Cs3KRb2Se6 (Imm2) was studied in r2SCAN, where its electron effective mass equals 0.70 m_e.

Cs2TlCl5 (I4mm) (+1.5% strain along the [110] axis, no transverse cell relaxation) was studied in LDA, where its electron effective mass equals 0.47 m_e.

Ga6AsP5 (R3) was studied in PBEsol, where its electron effective mass equals 0.17 m_e.

Within r2SCAN, K2NaGeOF5 (I4mm) is found to have an electron effective mass of 0.59 m_e.

Within r2SCAN, TlGaO2 (Ima2) is found to have an electron effective mass of 0.50 m_e.

Within rev-vdW-DF2, NaBa2Sr2B3N6 (Fmmm) is found to have an electron effective mass of 0.37 m_e.

C5H4N2O3Te2 (P-1) was studied in r²SCAN+D3(BJ) (remark: doubtful), where its electron effective mass equals 2.17 m_e.

Tl3AsTe3 (R3m) was studied in r2SCAN, where its electron effective mass equals 0.30 m_e.